{"compound": "sapphire (aluminium oxide)", "system": "pair made of Al-site Y and Al-site La, spin-1 center in the +2 charge state, symmetry close to C1", "method": "r2SCAN on HSE06 geometries", "net spin on all the Al atoms [electrons]": -0.03, "net spin on all the La atoms [electrons]": 0.05, "net spin on all the O atoms [electrons]": 1.98, "net spin on all the Y atoms [electrons]": -0.01}
{"compound": "gaseous P(NH2)3", "system": "name: triaminophosphine", "method": "binary-encounter-Bethe (BEB) theory on G0W0 levels//ωB97X-D3(BJ)", "remark": "not checked against measurements", "total electron-impact ionization cross section at 10 eV [Å²]": 0.340, "total electron-impact ionization cross section at 12 eV [Å²]": 1.08, "total electron-impact ionization cross section at 15 eV [Å²]": 2.48, "total electron-impact ionization cross section at 20 eV [Å²]": 4.96, "total electron-impact ionization cross section at 30 eV [Å²]": 8.62, "total electron-impact ionization cross section at 50 eV [Å²]": 11.6}
{"compound": "gas-phase ligand exchange Ru(acac)2(CO)2 + SiH(CH3)3 → RuH(acac)(CO)2 + Si(CH3)3(OC(CH3)(CHC(CH3)(O)))", "system": "acac: acetylacetonate", "method": "ωB97M-V//ωB97X-D3(BJ)", "remark": "not checked against measurements; part of the path wasn't followed, so the barrier may be higher", "activation enthalpy at 298 K (from separated reactants, singlet path) [kJ/mol]": 71.1}
{"compound": "beta-Si3N4", "space_group": "P63/m", "system": "B on Si's site next to Si on N's site, charge +1, spin 1/2, on the N site with 3 Si at a mean 1.73 Å, about C1 symmetry, nucleus: Si with 4 N at 1.71 to 1.86 Å, 2.83 Å from the atom with the most spin", "method": "hybrid DFT (HSE06)", "remark": "the isotropic part lacks core polarization", "principal ²⁹Si hyperfine value (smallest in size) [MHz]": -14.2, "principal ²⁹Si hyperfine value (middle in size) [MHz]": -14.9, "principal ²⁹Si hyperfine value (largest in size) [MHz]": -18.3}
{"compound": "zinc blende Al0.67Sc0.33N with Hf on 4.17% of the cation sites and C on 4.17% of the anion sites", "system": "stress-free, one quasi-random Al30Sc16Hf2C2N46 cell", "method": "r2SCAN+rVV10", "remark": "the same calculation in HSE06 missed its lab check", "calculated band gap (counting any defect levels) [eV]": 2.4}
{"compound": "the gas-phase protolysis Si(CH3)2(NH2)2 + NH3 → Si(CH3)(NH2)3 + CH4", "method": "ωB97M-V//ωB97X-D3(BJ)", "Eckart tunneling factor at the highest transition state (100 °C)": 2.5, "Eckart tunneling factor at the highest transition state (200 °C)": 1.7, "Eckart tunneling factor at the highest transition state (300 °C)": 1.4, "Eckart tunneling factor at the highest transition state (400 °C)": 1.3}
{"compound": "O vacancy near the interface of amorphous Al2O3 on bixbyite In2O3(001)", "system": "d = 0.0 Å from interface 2 into a-Al2O3, first shell 2 Al / 2 In", "method": "hybrid DFT (HSE06)", "remark": "one site in one model; a metastable level; the defect moves or rebonds away from this site; a nearby site is lower; a lower state of another sort isn't counted; not converged with the cell's size; this method missed its lab check", "transition level above valence band of bixbyite In2O3 (+1/0) [eV]": 2.30, "transition level below conduction band of bixbyite In2O3 (+1/0) [eV]": 0.30, "transition level above valence band of amorphous Al2O3 (+1/0) [eV]": 1.83, "transition level below conduction band of amorphous Al2O3 (+1/0) [eV]": 3.60}
{"compound": "one Co atom adsorbed on two Pt monolayers grown pseudomorphically on Ru(0001)", "method": "r2SCAN+rVV10", "remark": "this method missed its lab check on metal adatoms; the adatom is metastable, as it's lower once it enters or rearranges the surface; the added element's arrangement is assumed", "adsorption energy from the free atom (negative if bound) [eV]": -4.069}
{"compound": "rock-salt CaO supercell with 4 of its 16 Ca atoms replaced by Zn", "system": "one SQS supercell relaxed to zero stress, P1 symmetry, pseudocubic a ≤ b ≤ c", "method": "DFT (PBEsol)", "remark": "not checked against measurements; functionals give different space groups", "lattice constant a [Å]": 4.598, "lattice constant b [Å]": 4.685, "lattice constant c [Å]": 4.687, "volume per formula unit [Å³]": 25.24, "largest deviation of a cell angle from 90° [degrees]": 0.1}
{"compound": "an isolated pair of neutral Lu and Re atoms", "system": "lowest electronic state found, classical scattering by the repulsive part of the potential, by centre-of-mass energy", "method": "scalar-relativistic LDA", "remark": "not checked against measurements", "momentum-transfer cross section (at 100 eV) [Å²]": 4.88, "momentum-transfer cross section (at 300 eV) [Å²]": 3.37, "momentum-transfer cross section (at 1000 eV) [Å²]": 2.08, "momentum-transfer cross section (at 3000 eV) [Å²]": 1.24}
{"compound": "amorphous In-Ga-Zn oxide (In:Ga:Zn = 1:3:2)", "system": "O atom (neighbours Ga at 1.83 Å (which has 4 O), Zn at 1.97 Å (4 O), In at 2.08 Å (4 O)), defect-free, quenched sample 7, 1 eV broadening, energy scale calibrated to ZnO's measured peak", "method": "LAK with a full core hole on r2SCAN geometries", "remark": "not checked against measurements; a learned potential made the glass", "peak cross-section of the O K-edge absorption (1st of 3 peaks) [Mb]": 0.82, "peak cross-section of the O K-edge absorption (2nd of 3 peaks) [Mb]": 1.15, "peak cross-section of the O K-edge absorption (3rd of 3 peaks) [Mb]": 0.38}
{"compound": "La-doped polar orthorhombic ZrO2 (Pca2₁) with La on 6.25% of cation sites and charge-compensating vacancies on 1.56% of O sites", "system": "film orientation (111), biaxial strain -1%, one Zr30La2O63 SQS, switching path: uniform, via Pbcm, oxygen through the cation planes", "method": "DFT (LDA)", "remark": "the same calculation in r2SCAN+rVV10 missed its lab check; real films switch at far lower fields", "intrinsic coercive field from the path's steepest slope (forward) [MV/cm]": 14.8, "intrinsic coercive field from the path's steepest slope (backward) [MV/cm]": 14.0}
{"compound": "wurtzite GaN", "space_group": "P63mc", "system": "Ca on Ga's site next to Ca on Ga's site, charge -1, spin 1/2, about Cs symmetry, nucleus: Ca with 4 N at 2.20 to 2.24 Å, part of the defect, 2.24 Å from the atom with the most spin", "method": "PBEsol on HSE06 geometries", "quadrupole coupling eQVzz/h of ⁴³Ca [MHz]": -2.46, "net spin on the atom (in its Voronoi cell) [electrons]": 0.034}
{"compound": "In-Ga-Zn oxide (amorphous, 10:1:1 metal atomic ratio)", "system": "In atom (bonded to 6 O; 3.50 Å from the defect) at interstitial H (charge -1; as a hydroxyl; nearest metals Ga at 2.7 Å, Zn at 2.7 Å, In at 2.8 Å, In at 3.0 Å and In at 3.2 Å)", "method": "DFT (r2SCAN)", "remark": "such values missed their lab check, which had only other elements; a learned potential made the glass; it may ionize in a larger cell; metals trap two of the electrons, and in HSE06 such forms are almost never as stable as charge +1; includes a lasting rearrangement of the glass", "quadrupole coupling C_Q of ¹¹⁵In [MHz]": -211, "field-gradient asymmetry η": 0.44}
{"compound": "rhombohedral germanium(II) telluride (GeTe)", "space_group": "R3m", "system": "polar rhombohedral structure, in compression along [10-10], other stresses relaxed", "method": "DFT (r2SCAN)", "remark": "past the first instability in r2SCAN", "strain energy (at 24% compressive strain) [meV/atom]": 276.2}
{"compound": "gaseous SiF3(OiPr)", "system": "name: trifluoro(isopropoxy)silane", "method": "binary-encounter-Bethe (BEB) theory on G0W0 levels//ωB97X-D3(BJ)", "remark": "not checked against measurements", "electron-impact ionization rate coefficient (Maxwellian electrons, kT = 2 eV) [m³/s]": 9.2e-17, "electron-impact ionization rate coefficient (Maxwellian electrons, kT = 3 eV) [m³/s]": 1.2e-15, "electron-impact ionization rate coefficient (Maxwellian electrons, kT = 5 eV) [m³/s]": 1.1e-14, "electron-impact ionization rate coefficient (Maxwellian electrons, kT = 10 eV) [m³/s]": 7.6e-14}
{"compound": "Si(001)-2×1 surface without adsorbates", "system": "band of the symmetric Sn-H stretch of SnH3 bonded to Ge (one mode per cell) at the reacting site after the step SnH4(g) → SnH3* + H* (at neighbouring atoms of two dimers in one row (bare Ge and bare Ge)), cell area 2.4 nm²", "method": "DFT (PBEsol)", "remark": "the product may have lower forms", "harmonic wavenumber [cm-1]": 1862}
{"compound": "pristine Co(0001)", "system": "ordered monolayer of the thiol C6H5F9S (R-SH → RS* + ½ H2, R = 1H,1H,2H,2H-perfluorohexyl), grafting density 3.81 molecules/nm², 2 per simulation cell", "method": "r2SCAN+rVV10 on rev-vdW-DF2 geometries", "remark": "this kind of calculation missed its lab check; such changes were mostly too negative", "change in work function on coating [eV]": 0.30}
{"compound": "amorphous In-Ga-Zn oxide (In:Ga:Zn = 2:3:1)", "system": "Ga atom (with a share of the trapped electrons; neighbours O at 1.90, 1.96 and 2.01 Å; nearest metal Ga at 2.62 Å; 1.43 Å from the defect) at an O vacancy with one H 2.9 Å away (charge -1; as H on metal; the missing O was bonded to 1 In and 2 Ga; the metals nearest to the vacant site are Ga at 1.4 Å, Ga at 1.6 Å, In at 2.2 Å, Ga at 2.8 Å and Ga at 3.5 Å)", "method": "DFT (r2SCAN)", "remark": "a learned potential made the glass; metals trap two of the electrons, and in HSE06 such forms are almost never as stable as charge +1", "gain of s electrons in the atom's sphere (relative to the same atom without the defect)": 0.13}
{"compound": "gas-phase reaction Mo(iPr-amd)3 + NH3 → Mo(NH2)(iPr-amd)2 + HiPr-amd", "system": "iPr-amd: N,N'-diisopropylacetamidinato", "method": "transition-state theory on ωB97M-V//PBE0-D3(BJ)", "remark": "not checked against measurements; the saddle lies below the separated products; a ground state's spin is unsure; the barrier from the reactants' complex may be much higher", "log10 of the rate per molecule in s⁻¹ under 100 Pa of the co-reactant (200 °C)": -2.8, "log10 of the rate per molecule in s⁻¹ under 100 Pa of the co-reactant (300 °C)": -0.4, "log10 of the rate per molecule in s⁻¹ under 100 Pa of the co-reactant (400 °C)": 0.0}
{"compound": "cubic OsAl", "space_group": "Pm-3m", "system": "Ru diffusion via vacancies, substitutional on the Os site, paired with V_Os", "method": "DFT (r2SCAN)", "Bader charge of Ru (at the transition state) [e]": -1.85, "magnetic moment of Ru (at the transition state) [μB]": 0, "relaxation volume (at the transition state) [Å³]": 1.6, "shortest Ru-Al distance (at the transition state) [Å]": 2.58, "shortest Ru-Os distance (at the transition state) [Å]": 2.91}
{"compound": "(101) face of alpha-cristobalite SiO2 carrying 4.9 hydroxyls per square nanometre as single silanols", "system": "O atom (in C9H24N3O3Zr; bonded to O and C; accepting 2 H bonds from O) of the adsorbed product of the step O-Zr(NEtMe)3* + O3 → O-Zr(NEtMe)2(NMeCHMe-OOOH)* (earlier: Zr(NEtMe)4 binds at O-H and loses NEtMe as HNEtMe), surface concentration Γ = 0.61 nm⁻²", "method": "HSE06 ΔSCF on r2SCAN+rVV10 geometries", "remark": "its lab check passed, but had no case like this; the product may have lower forms; less sure, as electrons probably drifted into a level that the hole pulls down", "core-level O 1s binding energy (from the vacuum level of the adsorbate-free surface, calibrated to one measured line) [eV]": 538.62, "core-level O 1s binding-energy shift (relative to the substrate's own line) [eV]": 0.67}
{"compound": "pristine Cu(100)", "system": "ordered monolayer of the carboxylic acid C7H5F9O2 (R-COOH → RCOO* + ½ H2, R = 1H,1H,2H,2H-perfluorohexyl), grafting density 3.16 molecules/nm², 1 per simulation cell", "method": "rev-vdW-DF2", "remark": "this kind of calculation missed its lab check", "monolayer thickness (from the uncoated surface's top atom to the molecules', not counting H) [Å]": 8.7}
{"compound": "surface reaction SiH2I2(ads) → SiHI2(ads) + H(ads) on Co/Si-terminated CoSi(100) initially covered with PF3 at 4.3 per nm²", "system": "surface cell area 1.17 nm²", "method": "RPBE//rev-vdW-DF2", "remark": "it binds differently on the clean surface; the clean surface's value is doubtful", "energy of the transition state less that on the clean surface, both relative to the gas [eV]": 2.02}